Calculated properties

Q: What does r²SCAN give for Sc2Pt8P in P4/mmm (at 3 GPa)?
A: The change in volume is -1.296 %.

Task: estimate the TASK result for ordered MgS0.8Te0.2 in I-4.
Answer: median energy of the optical transitions 8.676 eV

Q: What does r2SCAN+D3(BJ) give for SrClI in C2/m?
A: The volume is 36.2 Å³/atom.

Task: estimate the rVV10 result for C8H2Br4O4 in C2/m (remark: without LO-TO splitting).
Answer: top optical phonon 2847 cm-1

Task: estimate the SevenNet-l3i5 (machine-learned potential) result for ordered Mg0.5Cd0.5O in P4/nmm.
Answer: elastic constant C44 54.61 GPa, Poisson's ratio (Hill average) 0.316, longitudinal speed of sound in a polycrystal 5.978 km/s, transverse speed of sound in a polycrystal 3.101 km/s and elastic Debye temperature 453.1 K

Q: What does HSE06 give for Dy2O2Se in P-3m1?
A: The net moment is 2.00 μB/atom.

Task: estimate the PBEsol result for Pd4Cu5 in C2/m.
Answer: density of states within about 0.2 eV of the Fermi level 0.439 states/eV per atom

Task: estimate the PBEsol result for MnRu3Co in I4mm (remark: not the ground state).
Answer: energy of formation 0.12 eV/atom